1. AgBS₂ in No. 122: PBE0@PBE theoretical VBM–CBM gap 3.80 eV